Simulation summary

Calculations on Mg2MnO6Sn (No. 146) with r²SCAN+U shifted to the HSE06 gap yield a lowest photon energy with direct absorption coefficient α_dir ≥ 1 μm⁻¹ of 3.62 eV, a theoretical excess of the optical onset over the energy gap of 0.24 eV, a lowest photon energy with direct absorption coefficient α_dir ≥ 10 μm⁻¹ of 3.79 eV, a direct absorption coefficient at 589 nm of 0.00 per μm and a maximum theoretical PV efficiency for a 0.5-micrometer-thick absorber (direct absorption only) of 0.7 %. With r²SCAN shifted to the HSE06 gap, we obtain for Cl3Nd5O10Te2 (No. 12) (remark: 4f levels left out) a lowest photon energy with direct absorption coefficient α_dir ≥ 1 μm⁻¹ of 5.14 eV, a theoretical excess of the optical onset over the energy gap of 0.36 eV, a lowest photon energy with direct absorption coefficient α_dir ≥ 10 μm⁻¹ of 5.76 eV, a direct absorption coefficient at 589 nm of 0.00 per μm and a maximum theoretical PV efficiency for a 0.5-micrometer-thick absorber (direct absorption only) of 0.0 %. Calculations on AcGeO4Rb (No. 11) with r²SCAN shifted to the HSE06 gap yield a lowest photon energy with direct absorption coefficient α_dir ≥ 1 μm⁻¹ of 5.31 eV, a theoretical excess of the optical onset over the energy gap of 0.13 eV, a lowest photon energy with direct absorption coefficient α_dir ≥ 10 μm⁻¹ of 6.26 eV, a direct absorption coefficient at 589 nm of 0.00 per μm and a maximum theoretical PV efficiency for a 0.5-micrometer-thick absorber (direct absorption only) of 0.0 %. With r²SCAN+rVV10 shifted to the HSE06 gap, we obtain for 1,4-dichlorobenzene (C6H4Cl2) (No. 14) a lowest photon energy with direct absorption coefficient α_dir ≥ 1 μm⁻¹ of 5.04 eV, a theoretical excess of the optical onset over the energy gap of 0.13 eV, a lowest photon energy with direct absorption coefficient α_dir ≥ 10 μm⁻¹ of 5.07 eV, a direct absorption coefficient at 589 nm of 0.00 per μm and a maximum theoretical PV efficiency for a 0.5-micrometer-thick absorber (direct absorption only) of 0.0 %. With r²SCAN+rVV10 shifted to the HSE06 gap, we obtain for GaI3 (P21/c) a lowest photon energy with direct absorption coefficient α_dir ≥ 1 μm⁻¹ of 3.20 eV, a theoretical excess of the optical onset over the energy gap of 0.10 eV, a lowest photon energy with direct absorption coefficient α_dir ≥ 10 μm⁻¹ of 3.52 eV, a direct absorption coefficient at 589 nm of 0.00 per μm and a maximum theoretical PV efficiency for a 0.5-micrometer-thick absorber (direct absorption only) of 2.8 %. Calculations on O7Pr2Sc2Sr (No. 139) with r²SCAN shifted to the HSE06 gap (remark: 4f levels left out) yield a lowest photon energy with direct absorption coefficient α_dir ≥ 1 μm⁻¹ of 5.66 eV, a theoretical excess of the optical onset over the energy gap of 0.59 eV, a lowest photon energy with direct absorption coefficient α_dir ≥ 10 μm⁻¹ of 6.22 eV, a direct absorption coefficient at 589 nm of 0.00 per μm and a maximum theoretical PV efficiency for a 0.5-micrometer-thick absorber (direct absorption only) of 0.0 %. Calculations on O6TeU (No. 14) with r²SCAN shifted to the HSE06 gap yield a lowest photon energy with direct absorption coefficient α_dir ≥ 1 μm⁻¹ of 3.77 eV, a theoretical excess of the optical onset over the energy gap of 0.55 eV, a lowest photon energy with direct absorption coefficient α_dir ≥ 10 μm⁻¹ of 3.96 eV, a direct absorption coefficient at 589 nm of 0.00 per μm and a maximum theoretical PV efficiency for a 0.5-micrometer-thick absorber (direct absorption only) of 0.7 %. With r²SCAN shifted to the HSE06 gap, we obtain for Lu2CuO4 (I4/mmm) a lowest photon energy with direct absorption coefficient α_dir ≥ 1 μm⁻¹ of 3.47 eV, a theoretical excess of the optical onset over the energy gap of 0.82 eV, a lowest photon energy with direct absorption coefficient α_dir ≥ 10 μm⁻¹ of 3.51 eV, a direct absorption coefficient at 589 nm of 0.00 per μm and a maximum theoretical PV efficiency for a 0.5-micrometer-thick absorber (direct absorption only) of 1.2 %. Calculations on C8H10Br2 (No. 15) with r²SCAN+rVV10 shifted to the HSE06 gap yield a lowest photon energy with direct absorption coefficient α_dir ≥ 1 μm⁻¹ of 5.17 eV, a theoretical excess of the optical onset over the energy gap of 0.02 eV, a lowest photon energy with direct absorption coefficient α_dir ≥ 10 μm⁻¹ of 5.21 eV, a direct absorption coefficient at 589 nm of 0.00 per μm and a maximum theoretical PV efficiency for a 0.5-micrometer-thick absorber (direct absorption only) of 0.0 %. Calculations on Cu3La4MoO12 (No. 11) with r²SCAN shifted to the HSE06 gap yield a lowest photon energy with direct absorption coefficient α_dir ≥ 1 μm⁻¹ of 3.14 eV, a theoretical excess of the optical onset over the energy gap of 0.14 eV, a lowest photon energy with direct absorption coefficient α_dir ≥ 10 μm⁻¹ of 3.32 eV, a direct absorption coefficient at 589 nm of 0.00 per μm and a maximum theoretical PV efficiency for a 0.5-micrometer-thick absorber (direct absorption only) of 3.4 %. With r²SCAN shifted to the HSE06 gap, we obtain for Ba2BiLuO6 (No. 148) a lowest photon energy with direct absorption coefficient α_dir ≥ 1 μm⁻¹ of 3.57 eV, a theoretical excess of the optical onset over the energy gap of 0.19 eV, a lowest photon energy with direct absorption coefficient α_dir ≥ 10 μm⁻¹ of 4.04 eV, a direct absorption coefficient at 589 nm of 0.00 per μm and a maximum theoretical PV efficiency for a 0.5-micrometer-thick absorber (direct absorption only) of 1.0 %. With r²SCAN shifted to the HSE06 gap, we obtain for F6NaNb (No. 148) a lowest photon energy with direct absorption coefficient α_dir ≥ 1 μm⁻¹ of 7.74 eV, a theoretical excess of the optical onset over the energy gap of 0.05 eV, a lowest photon energy with direct absorption coefficient α_dir ≥ 10 μm⁻¹ of 8.17 eV, a direct absorption coefficient at 589 nm of 0.00 per μm and a maximum theoretical PV efficiency for a 0.5-micrometer-thick absorber (direct absorption only) of 0.0 %. Calculations on CdCl8Ga2 (No. 12) with r²SCAN+rVV10 shifted to the HSE06 gap yield a lowest photon energy with direct absorption coefficient α_dir ≥ 1 μm⁻¹ of 5.31 eV, a theoretical excess of the optical onset over the energy gap of 0.13 eV, a lowest photon energy with direct absorption coefficient α_dir ≥ 10 μm⁻¹ of 5.92 eV, a direct absorption coefficient at 589 nm of 0.00 per μm and a maximum theoretical PV efficiency for a 0.5-micrometer-thick absorber (direct absorption only) of 0.0 %. Calculations on K3NpO2F5 (I41/amd) with r²SCAN shifted to the HSE06 gap yield a lowest photon energy with direct absorption coefficient α_dir ≥ 1 μm⁻¹ of 5.81 eV, a theoretical excess of the optical onset over the energy gap of 1.82 eV, a lowest photon energy with direct absorption coefficient α_dir ≥ 10 μm⁻¹ of 5.89 eV, a direct absorption coefficient at 589 nm of 0.00 per μm and a maximum theoretical PV efficiency for a 0.5-micrometer-thick absorber (direct absorption only) of 0.0 %. With r²SCAN+rVV10 shifted to the HSE06 gap, we obtain for CeK4Pr3S8 (No. 166) (remark: 4f levels left out) a lowest photon energy with direct absorption coefficient α_dir ≥ 1 μm⁻¹ of 5.16 eV, a theoretical excess of the optical onset over the energy gap of 2.30 eV, a lowest photon energy with direct absorption coefficient α_dir ≥ 10 μm⁻¹ of 5.28 eV, a direct absorption coefficient at 589 nm of 0.00 per μm and a maximum theoretical PV efficiency for a 0.5-micrometer-thick absorber (direct absorption only) of 2.4 %. With r²SCAN+U shifted to the HSE06 gap, we obtain for Cs2Co(SO4)2·6H2O Tutton's salt a lowest photon energy with direct absorption coefficient α_dir ≥ 1 μm⁻¹ of 5.99 eV, a theoretical excess of the optical onset over the energy gap of 0.88 eV, a lowest photon energy with direct absorption coefficient α_dir ≥ 10 μm⁻¹ of 8.41 eV, a direct absorption coefficient at 589 nm of 0.00 per μm and a maximum theoretical PV efficiency for a 0.5-micrometer-thick absorber (direct absorption only) of 0.0 %. With r²SCAN+rVV10 shifted to the HSE06 gap, we obtain for C11H14Cl2N2Sn (No. 2) a lowest photon energy with direct absorption coefficient α_dir ≥ 1 μm⁻¹ of 3.71 eV, a theoretical excess of the optical onset over the energy gap of 0.14 eV, a lowest photon energy with direct absorption coefficient α_dir ≥ 10 μm⁻¹ of 3.96 eV, a direct absorption coefficient at 589 nm of 0.00 per μm and a maximum theoretical PV efficiency for a 0.5-micrometer-thick absorber (direct absorption only) of 0.5 %. Calculations on MnAlSiO5 (Pnnm) with r²SCAN+U shifted to the HSE06 gap yield a lowest photon energy with direct absorption coefficient α_dir ≥ 1 μm⁻¹ of 4.07 eV, a theoretical excess of the optical onset over the energy gap of 0.19 eV, a lowest photon energy with direct absorption coefficient α_dir ≥ 10 μm⁻¹ of 4.11 eV, a direct absorption coefficient at 589 nm of 0.00 per μm and a maximum theoretical PV efficiency for a 0.5-micrometer-thick absorber (direct absorption only) of 0.0 %. Calculations on CoF4Tl2 (No. 12) with r²SCAN+U shifted to the HSE06 gap yield a lowest photon energy with direct absorption coefficient α_dir ≥ 1 μm⁻¹ of 4.54 eV, a theoretical excess of the optical onset over the energy gap of 0.62 eV, a lowest photon energy with direct absorption coefficient α_dir ≥ 10 μm⁻¹ of 4.99 eV, a direct absorption coefficient at 589 nm of 0.00 per μm and a maximum theoretical PV efficiency for a 0.5-micrometer-thick absorber (direct absorption only) of 0.0 %. With r²SCAN+U shifted to the HSE06 gap, we obtain for FrCuVF6 (Imma) a lowest photon energy with direct absorption coefficient α_dir ≥ 1 μm⁻¹ of 2.80 eV, a theoretical excess of the optical onset over the energy gap of 0.02 eV, a lowest photon energy with direct absorption coefficient α_dir ≥ 10 μm⁻¹ of 2.82 eV, a direct absorption coefficient at 589 nm of 0.00 per μm and a maximum theoretical PV efficiency for a 0.5-micrometer-thick absorber (direct absorption only) of 6.1 %. With r²SCAN shifted to the HSE06 gap, we obtain for TbWO4Br (P-1) (remark: 4f levels left out) a lowest photon energy with direct absorption coefficient α_dir ≥ 1 μm⁻¹ of 4.65 eV, a theoretical excess of the optical onset over the energy gap of 0.97 eV, a lowest photon energy with direct absorption coefficient α_dir ≥ 10 μm⁻¹ of 5.23 eV, a direct absorption coefficient at 589 nm of 0.00 per μm and a maximum theoretical PV efficiency for a 0.5-micrometer-thick absorber (direct absorption only) of 0.0 %. Calculations on Mg2Mn3O8 (No. 186) with r²SCAN+U shifted to the HSE06 gap yield a lowest photon energy with direct absorption coefficient α_dir ≥ 1 μm⁻¹ of 3.37 eV, a theoretical excess of the optical onset over the energy gap of 0.25 eV, a lowest photon energy with direct absorption coefficient α_dir ≥ 10 μm⁻¹ of 3.66 eV, a direct absorption coefficient at 589 nm of 0.00 per μm and a maximum theoretical PV efficiency for a 0.5-micrometer-thick absorber (direct absorption only) of 1.8 %. With r²SCAN shifted to the HSE06 gap, we obtain for GaLaO3 (No. 127) a lowest photon energy with direct absorption coefficient α_dir ≥ 1 μm⁻¹ of 5.43 eV, a theoretical excess of the optical onset over the energy gap of 0.71 eV, a lowest photon energy with direct absorption coefficient α_dir ≥ 10 μm⁻¹ of 5.96 eV, a direct absorption coefficient at 589 nm of 0.00 per μm and a maximum theoretical PV efficiency for a 0.5-micrometer-thick absorber (direct absorption only) of 0.0 %. With r²SCAN shifted to the HSE06 gap, we obtain for beta-Ca2O4Si (No. 14) a lowest photon energy with direct absorption coefficient α_dir ≥ 1 μm⁻¹ of 7.35 eV, a theoretical excess of the optical onset over the energy gap of 0.70 eV, a lowest photon energy with direct absorption coefficient α_dir ≥ 10 μm⁻¹ of 7.69 eV, a direct absorption coefficient at 589 nm of 0.00 per μm and a maximum theoretical PV efficiency for a 0.5-micrometer-thick absorber (direct absorption only) of 0.0 %.